Calculated properties

Calculations on vanadium(IV) telluride (P6̄m2, No. 187) (on the lattice of MoTe2) with HSE06 yield a calculated bandgap energy of 0.6 eV.

With PBEsol, we obtain for the Ba-Ag-Au-In compound Ba₃Ag₃AuIn₂ (Cm, No. 8) (+1% biaxial strain in the (100) plane) a V/N of 29 Å3/atom.

Calculations on Hf2ReRh (P4/mmm) (on the lattice of Hf2MnRh) with PBEsol yield a density of states N(E) averaged over approximately EF ± 0.2 eV of 0.297 states/eV per atom, an average Fermi velocity of 4.700 10⁵ m/s, a polycrystalline shear modulus in the Voigt-Reuss-Hill approximation of 110.9 GPa, a Young's modulus (Voigt–Reuss–Hill average) of 293.5 GPa, an elastic constant C11 of 449.4 GPa and an elastic constant C12 of 201.5 GPa.

Calculations on C₆H₈N₂O₂ (P2₁/c, No. 14) (at 2 GPa) with HSE06+D3 yield a calculated smallest direct gap of 3.255 eV.

With r2SCAN, we obtain for Ca2Zn4AlSn3 (C222) a polycrystalline shear modulus in the Voigt-Reuss-Hill approximation of 16.77 GPa, a Young's modulus (Voigt–Reuss–Hill average) of 45.88 GPa, a Poisson's ratio (Voigt–Reuss–Hill average) of 0.368, a vL (polycrystal) of 3.834 km s⁻¹, an aggregate shear-wave velocity VS of 1.751 km s⁻¹ and a Debye temperature derived from elastic moduli of 209.7 K.

Calculations on C₁₀F₈ (P2₁/c, No. 14) (+0.8% uniaxial strain along [010]) with HSE06+D3(BJ) (remark: doubtful: the k-points may have missed a band edge, or a crossing of bands) yield a me* of 8.56 mₑ.

With rev-vdW-DF2, we obtain for tantalum niobium tungsten telluride (TaNb₂WTe₈) (Imm2, No. 44) a ΔHf of -0.3 eV/atom.

Calculations on C₅H₁₀N₁₀O₂ (P1̄, No. 2) (at 2 GPa) with rVV10 (remark: doubtful) yield a harmonic mean of the directional hole effective masses of 6.856 mₑ.

With PET-OMat-S (machine-learned potential), we obtain for the V-Re compound VRe (Imma, No. 74) (on the lattice of VCr) a bulk modulus K of 475 GPa.

Calculations on In2Ru (P4/mmm) with PBEsol yield a ΔHf of -0.1 eV/atom.

Calculations on Pb₃SeTe₂ (P3̄m1, No. 164) with BLYP yield a V/N of 36 Å3/atom.

Calculations on the Al-Sc-Pt-Ga compound AlScPt₂Ga₂ (P3̄m1, No. 164) (on the lattice of MgScPt2Ga2) with HSE06 yield a calculated bandgap energy of 0.0 eV.

Calculations on niobium vanadium bromide (NbVBr₆) (P3̄1m, No. 162) (on the lattice of NbVI6) with r2SCAN+SOC yield a maximum local spin moment of 2.528 μ_B and a maximum absolute site-resolved orbital moment m_orb of 0.014 μ_B.

With r2SCAN, we obtain for Fe₄Sb₅O₁₃ (P1̄, No. 2) (remark: not the ground state) a maximum local spin moment of 4.019 μ_B.

With r2SCAN, we obtain for calcium nickel oxide (CaNiO₃) (P6₃mc, No. 186) a me* of 2.16 mₑ.

With r2SCAN, we obtain for scandium bismuth antimonide (Sc₂BiSb) (P3m1, No. 156) (P3m1 order with 12% unlike pairs) a ΔHf of -1.0 eV/atom.